Computed values

Crystal, Functional, Remark, Reaction energy (each species adsorbed separately) [eV]
reaction AlCpCl* → AlCl* + (Cp)* on Al-terminated RuAl(100), RPBE//rev-vdW-DF2, this method puts whole depositions too far uphill, 0.10